First-principles data

According to GGA-PBEsol, wurtzite AlN with Zn on 16.7% of the cation sites and Zr on 16.7% of the cation sites ((0001) film at -1% biaxial strain, one quasi-random Al32Zn8Zr8N48 cell) (remark: the same calculation in r2SCAN+rVV10 missed its lab check) has a thickness coupling coefficient kt² of 9.9 %. According to GGA-PBEsol, LuRuB4 in Pbam, #55 (r²SCAN geometry, c < a < b setting) has a resistivity–mean free path product for transport along a, constant-λ approximation of 24.4 ×10⁻¹⁶ Ω m², a resistivity–mean free path product for transport along b, constant-λ approximation of 25.9 ×10⁻¹⁶ Ω m², a ρ₀λ product along c (constant mean free path approximation) of 31.0 ×10⁻¹⁶ Ω m² and a resistivity × mean free path (constant MFP, based on direction-averaged conductivity) of 26.8 ×10⁻¹⁶ Ω m². According to a collision-limit estimate on PBE0-D3(BJ), the gas-phase reaction BiH2(hmds) → BiH2 + hmds (hmds: bis(trimethylsilyl)amido) (remark: not checked against measurements) has a common logarithm of an upper bound on the high-pressure-limit rate constant in s⁻¹ at 200 °C of -5.9, a common logarithm of an upper bound on the high-pressure-limit rate constant in s⁻¹ at 300 °C of -1.5 and a common logarithm of an upper bound on the high-pressure-limit rate constant in s⁻¹ at 400 °C of 1.6. At the HSE level, Li3Pb in Fm-3m, #225 (geometry optimized at the r²SCAN level) shows a Fermi velocity averaged over the Fermi surface of 9.71 ×10⁵ m/s. According to HSE06-D3(BJ)//r²SCAN+rVV10, the etch step *Ga + *OH + HI(g) → *Ga-I + H2O(g) (HI turning OH into H2O) on GaN(10-10) with all top-layer Ga and N atoms singly terminated by OH and H, respectively (0.99 nm² supercell) (remark: not checked against measurements) has a ΔE_rxn with reactants and products at infinite separation of -0.94 eV. At the rev-vdW-DF2 level, MoCl5* → MoCl4* + Cl* on Si-terminated tetragonal MoSi2(112) with 16.9 preadsorbed Si atoms/nm² (1.24 nm² surface supercell) (remark: this method missed its lab check on clean surfaces' barriers; the surface itself rearranges; the layer rearranges into a lower form than its reference; the layer has a lower arrangement that the search missed; counts from the reactant's rearranged layer; the top may be too high, as its layer is in a higher form than the reactant's) shows an ETS − EIS, with the adsorbed reactant as initial state of 0.47 eV. At the ωB97X-D3(BJ) level, the gas-phase protolysis Al(C2H5)3 + CH3OH → Al(C2H5)2(CH3O) + C2H6 shows a r(Al–C) of the reacting bond in the first reactant of 1.96 Å, a Mayer bond order of the first reactant's reacting aluminum–carbon bond of 1.03, an atomic charge of Al in the first reactant from Hirshfeld population analysis of 0.57 e, a length of the reacting H–O bond in the second reactant of 0.96 Å and a Mayer bond index for the H-O bond that reacts in the second reactant of 0.98. At the HSE level, the Sb_N defect in beta-silicon nitride in P63/m, #176 (lowest-energy configuration for each charge state) (remark: not checked against measurements) shows a formation energy relative to the unstrained crystal at -1.5% hydrostatic volume strain, charge +2, Fermi energy at the valence band edge of 488 meV, a formation energy relative to the unstrained crystal at +1.5% hydrostatic volume strain, charge +2, Fermi energy at the valence band edge of -484 meV, a formation energy at -2% (001) biaxial strain relative to the unstrained crystal, charge state +2, Fermi level at the valence band maximum of 1647 meV, a formation energy at +2% (001) biaxial strain relative to the unstrained crystal, charge state +2, Fermi level at the valence band maximum of -1725 meV, a strain-induced shift in formation energy for the lowest-energy defect orientation, uniaxial stress along [100], -1% strain, q = +2, EF = E_VBM of 243 meV and a strain-induced shift in formation energy for the lowest-energy defect orientation, uniaxial stress along [100], +1% strain, q = +2, EF = E_VBM of -246 meV. According to PBE0-D3(BJ)//ωB97X-D3(BJ), gaseous SeI (name: selenium monoiodide) (remark: not checked against measurements) has an ionisation energy (vertical) of 8.76 eV, an adiabatic IP of 8.74 eV and an electron affinity E(optimized neutral) − E(optimized anion) of 2.37 eV. At the rev-vdW-DF2 level, the reaction N2H4* → 2 NH2* on Ru(0001) precovered with 2.5 acac per nm² (1.59 nm² cell, acac: acetylacetonate) (remark: this method missed its lab check on clean surfaces' barriers) shows an ETS − EIS, with the adsorbed reactant as initial state of 0.69 eV and a reverse Ea relative to isolated adsorbed products of 1.73 eV. At the optB88-vdW//r²SCAN+rVV10 level, MoCl5 adsorbed on a full inhibitor layer of aniline (bound by aniline → C6H6N* + ½ H2; 3.4 per nm²), less one molecule per cell, on bare WC(0001), ending in W (0.88 nm² cell) (remark: not checked against measurements) shows an energy of molecular adsorption, with negative values meaning bound of -3.60 eV. According to PBEsol ΔSCF on r²SCAN+rVV10 geometries, a C atom (in C6H16HfN2; bonded to 3 H and N; one of 2 alike) of the adsorbed product of the step O-H* + O-Hf(NEtMe)3* → (O)2Hf(NEtMe)2* + HNEtMe (earlier: Hf(NEtMe)4 binds at O-H and loses NEtMe as HNEtMe) on (OH + H)/Si(100)-(2×1) (one pair per dimer, all OH on one side of the row) (at a coverage of 0.85/nm²) (remark: its lab check passed, but had no case like this; the product may have lower forms) has a binding energy Eb of the carbon 1s level with respect to the vacuum level of the surface without adsorbates (calibrated to one measured line) of 290.26 eV. At the PBEsol on r²SCAN geometries level, the intrinsic-type stacking fault on the (111) plane of copper in Fm-3m, #225 (εxx = εyy = −2%, with x and y in the plane) (remark: not checked against measurements) shows a planar fault energy of 39.6 mJ/m². At the rev-vdW-DF2 level, one Mo atom on free-standing monolayer 1H-TaS2 with two S vacancies, one in each face and as close as they can be (remark: the same calculation in r2SCAN+rVV10 missed its lab check) shows an E_bind at the most favourable binding site, free-atom reference, positive when bound of 5.66 eV, a saddle-point energy for passing through, measured from the free-atom limit of -3.40 eV, a most favorable site energy measured from bulk molybdenum of 1.10 eV, an energy change on moving one Mo atom from the bulk to the transition state for crossing the sheet of 3.37 eV, a relative energy of the deepest site (zero: adatom on pristine sheet) of -0.64 eV and an energy change from an adatom on the pristine sheet to the transition state for crossing the sheet of 1.62 eV. At the BEEF-vdW on rescaled rev-vdW-DF2 geometries level, Cl occupying a single Si vacancy 1.4 Å below the MnP-type RhSi(011) surface with Si termination (cell edges b₀ < a₀ < c₀) (remark: the same calculation in rev-vdW-DF2 missed its lab check on pure metals; metastable, as the impurity lies over 1 eV lower away from the site) shows an E_f(Cl_Si) vs. HCl(g) − 0.5 H2(g) and solid Si of 3.20 eV and an impurity segregation energy, E(this site) − E(same site type 4.2 Å deep) of -0.36 eV. At the HSE06 (partly with r²SCAN force constants) + T-matrix level, the Au_Ge defect in zinc blende Ge0.5Si0.5 in F-43m, #216 (ordered structure, -1 charge state) (remark: not checked against measurements; rough, as its electronic state depends on the k-points; the real, disordered material conducts heat much less well; the force constants are rough) shows a frequency of resonant phonon scattering of 1.7 THz. At the transition-state theory on ωB97M-V//r²SCAN+rVV10 level, the reaction Hf-O-H* + ZnEt2 → Hf-O-ZnEt* + C2H6 (next cycle's ligand exchange; following O-H* + HfCl4 → O-HfCl3* + HCl and then O-HfCl3* + H2O → O-HfCl2(OH)* + HCl and then O-HfCl2(OH)* + H2O → O-HfCl(OH)2* + HCl and then O-HfCl(OH)2* + H2O → O-Hf(OH)3* + HCl; the grafted Hf is bonded to one O and one OH of the surface) on α-cristobalite SiO2(101) with 4.9 Q3 silanols (single Si-OH) per nm² (surface cell area 1.63 nm²) (remark: r2SCAN+rVV10 missed its lab check on barriers) shows a base-10 logarithm of the rate constant (s⁻¹) at 300 °C, with the adsorbed state as the initial state of 5.0 and a base-10 logarithm of the rate constant (s⁻¹) at 400 °C, with the adsorbed state as the initial state of 6.2. At the HSE level, an interstitial H atom near the interface of a SiO2 layer on Si(111) (depth of 0.1 Å in amorphous SiO2 from interface 2, 2 Si neighbor(s) in charge state +1, 1 Si neighbor(s) in charge state -1) (remark: one site in one model; a metastable level; this method missed its lab check; includes rebonding) shows a vertical CTL (-1 → 0) referenced to the Si VBM of 0.37 eV, a Franck-Condon relaxation energy in charge state 0 after the vertical transition from -1 of 0.48 eV and a mass-weighted structural difference between the equilibrium geometries in charge states 0 and -1 of 3.8 amu^½ Å. At the RPBE//rev-vdW-DF2 level, the reaction NH* → H* + N* on Al/Co-terminated CoAl(110) (remark: not checked against measurements) shows a reaction energy with each species adsorbed separately of -0.02 eV. According to r²SCAN+rVV10, a surface O atom (bonded to 3 Ir, and to Ti of the adsorbate; 0.1 Å above the adsorbate-free surface's top heavy atom) beside intact adsorbed TiCl4 on Ir(111)-(2×2)-O (θ = 1/4, fcc sites) (at a coverage of 0.98/nm²) has a smallest bonded O–Ir distance of 2.10 Å, a largest bond length d(O–Ir) of 2.14 Å and a distance from surface O to the bonded Ti atom of the adsorbate of 1.97 Å. According to ωB97M-V//ωB97X-D3(BJ), the gas-phase ion-pair formation e⁻ + SF6 → SF5⁺ + F⁻ + e⁻ (remark: not checked against measurements) has a thermodynamic energy threshold E_thr at 0 K of 10.64 eV. According to r²SCAN, a Ga atom (bonded to 4 O; 3.01 Å from the defect) at an O vacancy holding one H (charge +1; as H on metal; the missing O was bonded to 3 Ga; nearest metals Ga at 1.7 Å, Ga at 1.8 Å, Ga at 2.4 Å, Ga at 3.0 Å and Ga at 3.1 Å) in a-Ga2O3 (remark: such values missed their lab check; a learned potential made the glass; includes a lasting rearrangement of the glass) has a C_Q(⁷¹Ga) of -8.3 MHz and an asymmetry parameter of the nuclear quadrupole interaction of 0.76. At the GGA-PBEsol level, the Ag_Ni defect in orthorhombic nickel monosilicide in Pnma, #62 (remark: not checked against measurements) shows a change in defect formation energy at -1.5% volumetric strain under hydrostatic deformation of 152 meV, a change in defect formation energy at +1.5% volumetric strain under hydrostatic deformation of -147 meV, a formation energy shift under -2% in-plane biaxial strain on (001) of 246 meV, a formation energy shift under +2% in-plane biaxial strain on (001) of -224 meV, a ΔEf at -1% strain under uniaxial stress along [100] of 37 meV and a ΔEf at +1% strain under uniaxial stress along [100] of -36 meV. At the PBEsol (partly with r²SCAN force constants) + T-matrix and Boltzmann transport level, the Ce_Al defect in alpha-alumina in R-3c, #167 (q = +1, defect density 1×10²⁰ cm⁻³, RTA at 300 K, without phonon-carrier scattering) (remark: the same calculation in r2SCAN missed its lab check on dopants that give free carriers; the defect's scattering is probably a little low; may not be converged in the phonon mesh) shows an upper cutoff frequency for 50% of the cumulative phonon thermal conductivity of 5.1 THz and a phonon mean free path Λ corresponding to a normalized cumulative thermal conductivity of 50% of 28 nm.